{"compound": "amorphous InGaZnO4 of low density (5.53 g/cm³)", "system": "Ga atom (with a share of the trapped electrons; neighbours O at 1.87, 1.91, 2.09 and 2.10 Å; nearest metal Zn at 2.50 Å; 1.81 Å from the defect) at an O vacancy (charge 0; the missing O was bonded to 1 Ga and 3 Zn; nearest metals Zn at 1.7 Å, Ga at 1.8 Å, Zn at 2.2 Å, Zn at 3.3 Å and Zn at 3.5 Å)", "method": "HSE06 on r²SCAN geometries", "remark": "such values missed their lab check; a learned potential made the glass; the sign means little, as η is near 1", "⁷¹Ga NMR quadrupolar coupling parameter C_Q [MHz]": 15.1, "EFG tensor asymmetry": 0.95}
{"compound": "monoclinic HfO2", "space_group": "P21/c", "system": "Ta on Hf's site, in the growth that favours it most, with chemical potentials relative to the elements of -0.09 eV for Ta and -2.83 eV for Hf", "method": "r²SCAN with HSE06 band edges", "remark": "not converged with the cell's size; not checked against measurements", "formation energy in the -2 charge state with the Fermi level at the valence band maximum [eV]": 11.32}
{"compound": "wurtzite GaN with B on 6.25% of the cation sites", "system": "stress-free, one quasi-random Ga45B3N48 cell", "method": "DFT (PBEsol)", "remark": "not checked against measurements", "ε_⊥(0) relative to c at fixed strain": 10.22, "static dielectric constant parallel to c at constant strain, ε_∥^S": 11.31}
{"compound": "the gas-phase dissociation TiOBr⁻ → TiO⁻ + Br", "method": "ωB97M-V//ωB97X-D3(BJ)", "remark": "not checked against measurements", "energy of dissociation at 0 K [eV]": 4.26}